Simulation summary

| Crystal | Symmetry | Case | Method | Remark | Substitution energy E_sub [eV] |
|---|---|---|---|---|---|
| monoclinic Zn6S5Se | Cm | P(S) defect (site 1 of 5), 1 in 10 | MACE-MPA-0 (machine-learned potential) | - | 1.54 |
| triclinic SnGeS3Se | P1 | As(S) defect (site 1 of 3), 1 in 18 | DFT-LDA | doubtful: it includes the strain energy of another functional's geometry | 1.56 |
| orthorhombic ordered Hf0.25Zr0.75O2 | Amm2 | Ta(Zr) defect (site 1 of 2), 1 in 6 | AM05 | doubtful: it includes the strain energy of another functional's geometry | 3.46 |
| Sc4InN5 | C2/m | Se substituting for N (next to 2 In and 4 Sc), 1 in 15 | PET-OMat-S (machine-learned potential) | - | 2.56 |
| hexagonal ordered Ge1.5Si1.5N4 | P-6 | C(N) defect (next to 3 Si), 1 in 16 | MACE-MPA-0 (machine-learned potential) | - | 2.80 |
| rhombohedral GeSb2Te4 (GST124) | R3m | Bi(Te) defect (next to 3 Sb), 1 in 16 | DFT-LDA | - | 0.15 |
| tetragonal ordered Hf0.5Zr0.5O2 | I41/a | Y(Zr) defect, 1 in 4 | WC | doubtful: it includes the strain energy of another functional's geometry | 2.26 |
| rhombohedral ordered Ge0.625Si0.375 | R3m | Sb(Si) defect (site 1 of 3), 1 in 12 | DFT (PBEsol) | - | 0.79 |
| hexagonal TiMoN2 | P-6m2 | C(N) defect, 1 in 18 | r2SCAN meta-GGA | doubtful: it includes the strain energy of another functional's geometry | 1.37 |
| orthorhombic ordered Ge0.75Si0.25O2 | Pmmm | Sb(Ge) defect (site 3 of 3), 1 in 12 | PET-OMAD-S+D3(BJ) (machine-learned potential) | - | 2.51 |
| rhombohedral MoW2N3 | R32 | P(N) defect, 1 in 12 | r2SCAN meta-GGA | - | 0.93 |
| TaV4Cr | F-43m | Mo substituting for Ta, 1 in 4 | PET-OMat-S (machine-learned potential) | - | 0.39 |
| monoclinic Te5Se | C2 | Cl(Se) defect, 1 in 6 | rev-vdW-DF2 | doubtful: it includes the strain energy of another functional's geometry | -0.43 |
| orthorhombic GaAl3P3As | Pmm2 | Cd(Ga) defect, 1 in 4 | DFT (PBEsol) | doubtful: it includes the strain energy of another functional's geometry | 1.52 |
| trigonal ordered MgS0.5Se0.5 | P3m1 | Cl(Se) defect (site 1 of 2), 1 in 8 | DFT (PBE) | - | 1.23 |
| rhombohedral GaAlO3 | R32 | P(O) defect (site 1 of 2), 1 in 24 | SevenNet-l3i5 (machine-learned potential) | - | 7.24 |